| Crystal | Space group | System | Method | Remark | E_form [eV] |
|---|---|---|---|---|---|
| Y₃LaP₄ | I4/mmm, #139 | point defect V_Y× (site 2 of 2), 32-atom cell, chemical potentials of the pure elements | PET-MAD-S 1.6 (machine-learned potential) | - | 6.86 |
| ordered Hf₀.₅Ti₀.₅SSe | Pm, #6 | point defect Se_S× (next to 2 Hf and 1 Ti), 24-atom cell, chemical potentials of the pure elements | DFT-LDA | doubtful: it includes the strain energy of another functional's geometry | 0.61 |
| SnPbPt₁₀Si₂ | Pmmm, #47 | point defect Sn_Si×, 28-atom cell, chemical potentials of the pure elements | GGA-PBEsol | - | 2.16 |
| Ti3W3Sb2 | R32 | neutral Ti-on-Sb antisite, 32-atom cell, from the pure elements | GGA-PBEsol | - | 0.68 |
| RuCuAl4 | R-3m | neutral Cu vacancy, 24-atom cell, from the pure elements | LAK | doubtful: it includes the strain energy of another functional's geometry | 1.09 |
| ordered In₀.₅Al₀.₅Sb₀.₅As₀.₅ | P3m1, #156 | point defect V_In× (next to 4 Sb), 36-atom cell, chemical potentials of the pure elements | GGA-PBEsol | doubtful | 1.09 |
| In3PSb2 | P3m1 | neutral In-on-Sb antisite (site 1 of 2), 24-atom cell, from the pure elements | GGA-PBEsol | doubtful: it includes the strain energy of another functional's geometry | 1.19 |
| Nb3Cl8 | P-3m1 | neutral Cu interstitial, 44-atom cell, Cl-rich | PBE+D3(BJ) | - | 1.53 |
| perovskite KMgF3 | Pm-3m | neutral O interstitial, 40-atom cell, from the pure elements | PW91 | doubtful: it includes the strain energy of another functional's geometry | 3.73 |
| GaSe (gallium(II) selenide) | - | point defect V_Se× in a sheet, biaxially strained in plane by -0.8%, supercell of 36 atoms, gallium-rich | MACE-MPA-0+D3(BJ) (machine-learned potential) | - | 1.38 |
| Pb₃La | P4/mmm, #123 | point defect Hᵢ×, +1% biaxial (001) strain, 32-atom supercell, La-rich conditions | r²SCAN | doubtful: it includes the strain energy of another functional's geometry | 0.78 |
| W₇Ti | P2/m, #10 | point defect V_W× (site 3 of 4), 32-atom host supercell, Ti-rich regime | GGA-PBE | - | 3.94 |
| ordered ZnS₀.₅Se₀.₅ | R3m, #160 | point defect V_S×, 28-atom cell, chemical potentials of the pure elements | RPBE | doubtful: it includes the strain energy of another functional's geometry | 2.95 |
| rock-salt ScN | Fm-3m | neutral Li interstitial, 32-atom cell, N-rich | GGA-PBEsol | - | 2.38 |
| AlY₂Si₂ | C2/m, #12 | point defect V_Al×, +1.5% biaxial (001) strain, 35-atom supercell, elemental reference states | GGA-PBEsol | - | 2.14 |
| ordered Zr₀.₅Ti₀.₅S₂ | P3̄m1, #164 | point defect Sᵢ×, +1% biaxial (0001) strain, 24-atom supercell, elemental reference states | DFT-LDA | doubtful: it includes the strain energy of another functional's geometry | 0.53 |